First-principles data

orthorhombic Ru₃Co₂NiAl₆ (Cmmm, orthorhombic) by PET-OMat-S (machine-learned potential) => lowest optical phonon frequency at Γ (imaginary shown as negative) 110.2 cm^-1
rhombohedral Ta₃W₂C₅ (R-3m, rhombohedral) by PBEsol => lowest optical phonon frequency at Γ (imaginary shown as negative) 58.44 cm^-1
BaTiTe2H2 (Pmm2) by PET-OMat-S (machine-learned potential) => lowest optical phonon frequency at Γ (imaginary shown as negative) 62.64 cm^-1
trigonal Al₃PAsSb (P3m1, trigonal), +2% [11-20] uniaxial strain by PBE => lowest optical phonon frequency at Γ (imaginary shown as negative) 54.12 cm^-1
tetragonal PtHg₂ (P4/mmm, tetragonal), -3% [110] uniaxial strain by PET-MAD-S 1.6 (machine-learned potential) => lowest optical phonon frequency at Γ (imaginary shown as negative) 52.59 cm^-1
orthorhombic ordered InP₀.₇₅Sb₀.₂₅ (Amm2, orthorhombic) by SevenNet-0 (machine-learned potential) => lowest optical phonon frequency at Γ (imaginary shown as negative) 45.16 cm^-1
rhombohedral Ga₂CS (R3m, rhombohedral) by MACE-MPA-0 (machine-learned potential) => lowest optical phonon frequency at Γ (imaginary shown as negative) 80.75 cm^-1
rhombohedral ordered Si₀.₅Ge₀.₅ (R-3m, rhombohedral), biaxial ε∥ = +1%, (0001) plane by GFN1-xTB (tight binding) => lowest optical phonon frequency at Γ (imaginary shown as negative) 69.96 cm^-1
monoclinic Ti₃PtSi₄ (Pm, monoclinic) by PET-OMat-S (machine-learned potential) => lowest optical phonon frequency at Γ (imaginary shown as negative) 79.45 cm^-1
tetragonal disodium peroxide (NaO) (P4₂/mmc, tetragonal) by PBEsol (remark: doubtful: the k-mesh, or the interpolation on it, may be too coarse) => lowest optical phonon frequency at Γ (imaginary shown as negative) 123.7 cm^-1
rhombohedral ordered Cd₀.₂Mg₀.₈S (R3m, rhombohedral) by PET-OMAD-S (machine-learned potential) => lowest optical phonon frequency at Γ (imaginary shown as negative) 37.21 cm^-1
orthorhombic K₄Bi₃ (Cmcm, orthorhombic) by PET-OMat-S (machine-learned potential) => lowest optical phonon frequency at Γ (imaginary shown as negative) 18.33 cm^-1